Simulation summary

Within PET-OMAD-S (machine-learned potential), CoHfSi (Pnma, no. 62) is found to have a cell volume per atom of 14 A^3/atom. Within LDA, GaCsCl3 (Pm-3m, no. 221) (starting from the P1 structure) is found to have a D(E) averaged from about 0.2 eV below to about 0.2 eV above EF of 0.170 states/eV per atom and a structural energy difference relative to the Pm-3m form of 0.00 meV atom⁻¹. Within HSE06, TiGe3 (Cmcm, no. 63) (keeping the ScGe3 lattice) (remark: doubtful: the k-mesh, or the interpolation on it, may be too coarse) is found to have a D(E) averaged from about 0.2 eV below to about 0.2 eV above EF of 0.395 states/eV per atom. CoPd2Zr (P4/mmm, no. 123) was studied in MS2, where its D(E) averaged from about 0.2 eV below to about 0.2 eV above EF equals 0.371 states/eV per atom, its Fermi velocity averaged over the Fermi surface equals 3.505 10⁵ m/s, its electron spin polarization in an energy window around EF equals -85.32 % and its largest on-site spin moment equals 1.258 Bohr magnetons. Within PET-OMat-S+D3(BJ) (machine-learned potential), C26H28N4O2 (P21/c, no. 14) (under an applied pressure of 0.5 GPa) (remark: without LO-TO splitting) is found to have a highest phonon wavenumber at q = 0 (without LO–TO splitting) of 3136 1/cm. 1T-SiTe2 (ε = +3% along [11-20], all other strain components zero) was studied in HISS, where its computed energy band gap equals 0.0 eV. Ru3Hf5 (P4/mmm, no. 123) (keeping the Ti5Ru3 lattice) was studied in TPSS, where its D(E) averaged from about 0.2 eV below to about 0.2 eV above EF equals 0.548 states/eV per atom. TiGeSe (P4/nmm, no. 129) (keeping the HfGeSe lattice) was studied in HSE06, where its computed energy band gap equals 0.0 eV. Pt2HfS2Se4 (Cm, no. 8) was studied in PET-OMat-S+D3(BJ) (machine-learned potential), where its lowest zone-centre optic mode frequency (negative when imaginary) equals 28.28 1/cm. Within PBEsol, Al2Fe3Si (P-3m1, no. 164) (biaxially strained by +2% in the (0001) plane) is found to have a cell volume per atom of 11 A^3/atom. Within HSE06, Fe4Ir2GaSi (P-4m2) is found to have a D(E) averaged from about 0.2 eV below to about 0.2 eV above EF of 0.251 states/eV per atom, an electron spin polarization in an energy window around EF of 21.44 % and a largest on-site spin moment of 3.381 Bohr magnetons. H2Mn2O3 (P-3m1) (on the lattice of H2Zn2O3) was studied in LDA, where its D(E) averaged from about 0.2 eV below to about 0.2 eV above EF equals 0.461 states/eV per atom, its electron spin polarization in an energy window around EF equals 50.00 % and its largest on-site spin moment equals 4.071 Bohr magnetons.